Calculated properties

According to DFT-HSE06, the (001) surface of Sc2Se3 [Fddd] (17.1 Å film) has an ionization potential of 5.7 eV.

At the HISS level, a monoclinic Ba<sub>2</sub>ZnSn(010) slab [P2<sub>1</sub>/m, #11] (12.0 Å thick layer) shows an ionization potential of 2.7 eV.

At the EV93 level, a trigonal Al<sub>4</sub>AsSb<sub>3</sub>(11-20) slab [P3m1, #156] (4.3 Å thick layer) shows an ionization potential of 5.1 eV.

According to DFT-PBEsol, a rhombohedral Mg<sub>2</sub>CdZnTe<sub>4</sub>(11-20) slab [R3m, #160] (6.7 Å thick layer) has an ionization potential of 5.5 eV.